When Hf2NbZn6 in P6/mmm is calculated with r2SCAN, the avg. Bader charge (Hf) is 1.33 e, the avg. Bader charge (Nb) is 0.88 e and the avg. Bader charge (Zn) is -0.59 e. When SrGa in Pnma, No. 62 is calculated with r2SCAN, the avg. Bader charge (Sr) is 1.30 e and the avg. Bader charge (Ga) is -1.30 e. We ran r2SCAN on MgAg₉Al₂ in P4/mmm, No. 123 and found that its avg. Bader charge (Mg) is 1.57 e, its avg. Bader charge (Ag) is -0.39 e and its avg. Bader charge (Al) is 0.99 e. When Na2TlBiBr6 in R3 is calculated with r2SCAN+rVV10, the avg. Bader charge (Na) is 0.88 e, the avg. Bader charge (Tl) is 0.70 e, the avg. Bader charge (Bi) is 1.54 e and the avg. Bader charge (Br) is -0.66 e. We ran r2SCAN+rVV10 on silver tetrachlorogallate (AgGaCl₄) in I-4, No. 82 and found that its avg. Bader charge (Ag) is 0.60 e, its avg. Bader charge (Ga) is 1.64 e and its avg. Bader charge (Cl) is -0.56 e. We ran r2SCAN+U on La₂NiPdO₆ in R-3, No. 148 and found that its avg. Bader charge (La) is 2.16 e, its avg. Bader charge (Ni) is 1.36 e, its avg. Bader charge (Pd) is 1.43 e and its avg. Bader charge (O) is -1.18 e. When NaTlWF₆ in P-31c, No. 163 is calculated with r2SCAN+U, the avg. Bader charge (Na) is 0.91 e, the avg. Bader charge (Tl) is 0.93 e, the avg. Bader charge (W) is 2.73 e and the avg. Bader charge (F) is -0.76 e. We ran r2SCAN on Nd2Al3Ge4 in Cmce and found that its avg. Bader charge (Nd) is 1.45 e, its avg. Bader charge (Al) is 1.38 e and its avg. Bader charge (Ge) is -1.76 e. We ran r2SCAN on Zr₄Ir₇Ga₆ in Im-3m, No. 229 and found that its avg. Bader charge (Zr) is 1.83 e, its avg. Bader charge (Ir) is -1.21 e and its avg. Bader charge (Ga) is 0.20 e. When BaPt2Sn in Pnma is calculated with r2SCAN, the avg. Bader charge (Ba) is 1.34 e, the avg. Bader charge (Pt) is -1.04 e and the avg. Bader charge (Sn) is 0.73 e. When C₁₀H₁₁Br₂CuNO₅S in P-1, No. 2 is calculated with r2SCAN+rVV10, the avg. Bader charge (Br) is -0.09 e. We ran r2SCAN+U on Cs₃NpO₂Cl₄ in C2/c, No. 15 and found that its avg. Bader charge (Cs) is 0.89 e, its avg. Bader charge (Np) is 2.54 e, its avg. Bader charge (O) is -1.03 e and its avg. Bader charge (Cl) is -0.79 e. We ran r2SCAN on Er₂Mo₂C₃ in C2/m, No. 12 and found that its avg. Bader charge (Er) is 1.65 e, its avg. Bader charge (Mo) is 0.89 e and its avg. Bader charge (C) is -1.69 e. When Mg6RhSb2 in P-62m is calculated with r2SCAN, the avg. Bader charge (Mg) is 1.51 e, the avg. Bader charge (Rh) is -4.17 e and the avg. Bader charge (Sb) is -2.44 e. When Zr₂NbAl in P4/mmm, No. 123 is calculated with r2SCAN, the avg. Bader charge (Zr) is 0.82 e, the avg. Bader charge (Nb) is -0.71 e and the avg. Bader charge (Al) is -0.92 e. When Y2B6O10(OH)4·H2O in C2/c is calculated with r2SCAN+rVV10, the avg. Bader charge (Y) is 2.33 e, the avg. Bader charge (H) is 0.65 e, the avg. Bader charge (B) is 2.43 e and the avg. Bader charge (O) is -1.54 e.